Calculated properties

1. (1 0 1) Al3 Ir2 Mn1 surface [P4/mmm], 11.2 Å film: r²SCAN+rVV10 surface energy σ 2.70 J/m2
2. (0 1 0) Ir2 Sb2 Ta1 Y1 surface [Pmn2_1], 9.0 Å film: PET-OMAD-S+D3(BJ) (machine-learned potential) surface energy σ 1.87 J/m2
3. (1 1 0) Al3 Co1 Rh2 surface [P4/mmm], 8.3 Å film: vdW-DF2 (remark: doubtful: it includes the strain energy of another functional's geometry) surface energy σ 1.37 J/m2
4. (1 1 0) Hf1 Mo4 Ta5 surface [P4/mmm], 9.1 Å film: DFT-PBEsol surface energy σ 2.66 J/m2